Computed values

At the harmonic transition-state theory on RPBE//rev-vdW-DF2 level, dissociation of adsorbed Ru(acac)2(CO)2 into Ru(acac)(CO)2* and acac* on ruthenium(0001) bearing a NH precoverage of 3.8 nm⁻² (1.59 nm² cell, acac: acetylacetonate) (remark: any barrier to entering the layer is left out; DFT didn't follow the whole path; may be too fast, as any rise to the separated fragments isn't counted) shows a log10 γ (reaction probability per gas-phase collision with the surface, no blocking by the layer, 300 °C) of -25.0.
At the harmonic transition-state theory on rev-vdW-DF2 level, the reaction Rh(Me-amd)(CO)2* → Rh(Me-amd)(CO)* + CO* on Rh(111) precovered with 5.1 C2H5 per nm² (1.57 nm² cell, Me-amd: N,N'-dimethylacetamidinate) (remark: this method missed its lab check on clean surfaces' barriers; any barrier to entering the layer is left out; may be too fast, as any rise to the separated fragments isn't counted) shows a log10 γ (reaction probability per gas-phase collision with the surface, no blocking by the layer, 300 °C) of 0.0.
According to harmonic transition-state theory on RPBE//rev-vdW-DF2, the reaction IrF6* → IrF5* + F* on Ir(211) precovered with 11.0 F per nm² (1.09 nm² cell) (remark: the barrier may be too high, as the path starts above the reactants' lowest state; the layer rearranges into a higher form than its reference, and a lower one may exist; a lower path, on which other bonds change too, may exist; may be too fast, as any rise to the separated fragments isn't counted) has a log10 γ (reaction probability per gas-phase collision with the surface, no blocking by the layer, 300 °C) of -24.1.
At the harmonic transition-state theory on r2SCAN+rVV10//rev-vdW-DF2 level, dissociation of adsorbed N2H4 into 2 adsorbed NH2 on Mo(321) at an I precoverage of 6.3 nm⁻² (1.11 nm² surface supercell) (remark: the same calculation in rev-vdW-DF2 missed its lab check on clean surfaces' barriers; the barrier may be too high, as the path starts above the reactants' lowest state; any barrier to entering the layer is left out) shows a log10 γ (reaction probability per gas-phase collision with the surface, no blocking by the layer, 300 °C) of 0.0.